First-principles data

- AgCu2GaTe4 (space group I-42m): r²SCAN+rVV10 volume 27 Å³ per atom
- F5H8InN2 (space group C2/c): r²SCAN+rVV10 volume 9 Å³ per atom
- Y6Ag5 (space group Immm): r2SCAN volume 25 Å³ per atom
- F6KSiTl (space group P312): r2SCAN volume 18 Å³ per atom
- AcBaCeN3 (space group P2_1/m): r2SCAN volume 20 Å³ per atom
- Ag2AuAsS4 (space group I-4): r2SCAN volume 23 Å³ per atom
- Ag3MgPd6 (space group P2_1/m): r2SCAN volume 16 Å³ per atom
- GaIn2Sc3 (space group P4/mmm): r2SCAN volume 21 Å³ per atom
- Ga4La2PtRh3 (space group P-4m2): r2SCAN volume 19 Å³ per atom
- Ir2La6NiRh (space group R3): r2SCAN volume 29 Å³ per atom
- B2GaRu5V2 (space group P4/mbm): r2SCAN volume 12 Å³ per atom
- In2MnO8Os (space group Cmmm): r²SCAN+U volume 12 Å³ per atom
- In5I6 (space group C2/m): r²SCAN+rVV10 volume 40 Å³ per atom
- FeNbO6Ta (space group P4_2nm): r²SCAN+U volume 12 Å³ per atom
- Nb5VRh2 (space group P-4m2): r2SCAN volume 16 Å³ per atom
- ClCu2I (space group I-42d): r2SCAN volume 23 Å³ per atom
- Mo4NbW (space group Cmmm): r2SCAN volume 16 Å³ per atom
- Cu3AlSe4 (space group I-42m): r2SCAN volume 21 Å³ per atom
- Pr(ClO3)3·2H2O (space group P2_12_12_1): r²SCAN+rVV10 volume 12 Å³ per atom
- Pd9AuBi2 (space group P4/mmm): r2SCAN volume 17 Å³ per atom
- CuInTe3Ti (space group Cmcm): r²SCAN+rVV10 volume 25 Å³ per atom
- CsF6PuSn (space group P1): r2SCAN volume 20 Å³ per atom
- U2Cm3O10 (space group Cm): r²SCAN+U volume 13 Å³ per atom
- Br4CCe4I (space group C2/m): r²SCAN+U volume 32 Å³ per atom
- BaIn2Sn2Sr (space group P6_3/mmc): r2SCAN volume 33 Å³ per atom
- YAgMo2O8 (space group I-4m2): r2SCAN volume 15 Å³ per atom
- Ag3AuY2 (space group P4mm): r2SCAN volume 21 Å³ per atom
- Eu2TiSbO7 (space group Ima2): r2SCAN volume 13 Å³ per atom
- CaCeF6 (space group Fm-3m): r2SCAN volume 22 Å³ per atom
- HfTaNb2 (space group Fm-3m): r2SCAN volume 19 Å³ per atom
- KPbLaCl6 (space group P42nm): r²SCAN+rVV10 volume 34 Å³ per atom
- Hf2Pt (space group I4/mmm): r2SCAN volume 19 Å³ per atom